DFT results

* amorphous mixed oxide of indium, gallium and zinc in the atomic proportions 2:1:2, O atom (bonded to 1 In, 1 Ga and 1 Zn; to 2 In, 1 Ga and 1 Zn without the defect; 3.30 Å from the defect) at interstitial H (charge -1; as a hydroxyl; nearest metals Zn at 2.3 Å, Zn at 2.4 Å, In at 2.4 Å, Zn at 2.5 Å and Ga at 3.3 Å): LAK on r2SCAN geometries (remark: such values missed their lab check; a learned potential made the glass; it may ionize in a larger cell; metals trap two of the electrons, and in HSE06 such forms are almost never as stable as charge +1) quadrupole coupling C_Q of ¹⁷O 2.68 MHz
* clean Si(100)-p(2×2) surface with asymmetric dimers, C atom (in C12H29N3Ta; bonded to N and 3 C) of reacted Ta(NtBu)(NEt2)3 (split into C12H29N3Ta (on Si) and C4H10N (on Si)), coverage 0.42 per nm²: HSE06 ΔSCF on r2SCAN+rVV10 geometries (remark: its lab check passed, but had no case like this; other products may be lower) core-level C 1s binding energy (from the vacuum level of the adsorbate-free surface, calibrated to one measured line) 291.35 eV
* ZnTe (F-43m) at 6.25% Br occupancy of the Te site (1.1×10²¹ Br atoms per cm³), periodic array of neutral dopants, at the undoped r2SCAN+rVV10 lattice, no spin-orbit coupling: TASK on r2SCAN geometries (remark: the same calculation in HSE06 missed its lab check) rise of the absorption edge (undoped host with as many electrons in rigid bands) 0.683 eV, optical effective mass (undoped host with as many electrons in rigid bands) 0.304 m_e, unscreened plasma energy (undoped host with as many electrons in rigid bands) 2.25 eV
* gas-phase ligand exchange Ti(N(CH3)2)2Cl2 + Al(CH3)3 → Ti(N(CH3)2)2(CH3)Cl + Al(CH3)2Cl: transition-state theory with Eckart tunneling on PW6B95-D3(BJ)//ωB97X-D3(BJ) (remark: not checked against measurements; overstated, as the saddle lies below the reactants) log10 of the rate constant in cm³ molecule⁻¹ s⁻¹ (100 °C, high-pressure limit) -13.1, log10 of the rate constant in cm³ molecule⁻¹ s⁻¹ (200 °C, high-pressure limit) -13.7, log10 of the rate constant in cm³ molecule⁻¹ s⁻¹ (300 °C, high-pressure limit) -14.1, log10 of the rate constant in cm³ molecule⁻¹ s⁻¹ (400 °C, high-pressure limit) -14.3